Simulation summary

* CdGa2Se4 [P-42m]: PET-OMat-S (machine-learned potential) lowest optical phonon at the zone centre (negative if imaginary) 56.45 cm⁻¹